DFT results

Mg2FeCu7In2 [P2_1], middle pair by r2SCAN meta-GGA -> shortest Fe–Fe distance 4.288 Å
Ti7FeIn4N4 [P-3m1], middle pair by r2SCAN meta-GGA -> shortest Fe–Fe distance 4.204 Å